Simulation summary

With DFT-r2SCAN, we obtain for the 197Au Mössbauer spectrum of Mg8AuZn2 [C2/m] an Au Mössbauer ΔEQ of -0.91 mm/s, a principal component of the electric field gradient at the gold site of -8.06 ×10²¹ V/m² and an electric field gradient asymmetry η at the gold nucleus of 0.63.
With DFT-r2SCAN, we obtain for AgAsMgO4 [#82] an Ag c-axis RMS displacement at 298 K of 0.174 Å, an rms vibrational amplitude of silver in a direction perpendicular to c at 298 K of 0.130 Å, a Mg c-axis RMS displacement at 298 K of 0.115 Å, an rms vibrational amplitude of magnesium in a direction perpendicular to c at 298 K of 0.100 Å, an As c-axis RMS displacement at 298 K of 0.103 Å and an rms vibrational amplitude of arsenic in a direction perpendicular to c at 298 K of 0.095 Å.